| Compound | Case | Theory | Remark | Result |
|---|---|---|---|---|
| ZrO2:Ge in the polar orthorhombic phase at 6.25% cation substitution, the dopants filling adjacent (010) cation planes in turn | stress-free, Zr30Ge2O64 cell, uniform polarization reversal with oxygen crossing the cation planes, through Pbcm | DFT-PBEsol | not checked against measurements | ΔE_sw (switching barrier) 178.1 meV per formula unit; energy of the switched state relative to the initial state, with the dopant sites unchanged 15.4 meV per formula unit; spontaneous polarisation along c, taken as half the switched charge 75.0 μC cm⁻² |
| wurtzite Al0.67Sc0.33N with 2.08% Ca on the cation sublattice and 2.08% O on the anion sublattice | stress-free, one quasi-random Al31Sc16CaN47O cell, lowest unconstrained path found for polarization reversal in 48 formula units | DFT-PBEsol | not checked against measurements | ΔE_sw (switching barrier) 61.2 meV per formula unit |
| polar orthorhombic Hf0.5Zr0.5O2 (space group 29) with cation-site La at 6.25% and compensating O vacancies on 1.56% of the O sublattice | (111) film at -3% biaxial strain, one quasi-random Hf15Zr15La2O63 cell, uniform polarization reversal with oxygen crossing the cation planes, through Pbcm | r2SCAN+rVV10 | not checked against measurements | ΔE_sw (switching barrier) 110.1 meV per formula unit; energy of the switched state relative to the initial state, with the dopant sites unchanged 13.5 meV per formula unit; spontaneous polarisation along c, taken as half the switched charge 62.2 μC cm⁻²; spontaneous polarization along the film normal 37.6 μC cm⁻² |
| polar orthorhombic (Pca21) Hf0.5Zr0.5O2 with Al on 6.25% of the cation sites, compensating vacancies on 1.56% of the O sites and uncompensated vacancies on 1.56% of the O sites | stress-free, one quasi-random Hf15Zr15Al2O62 cell, uniform polarization reversal with oxygen crossing the cation planes, through Pbcm | r2SCAN+rVV10 | not checked against measurements | ΔE_sw (switching barrier) 143.9 meV per formula unit; energy of the switched state relative to the initial state, with the dopant sites unchanged 33.0 meV per formula unit; spontaneous polarisation along c, taken as half the switched charge 71.5 μC cm⁻² |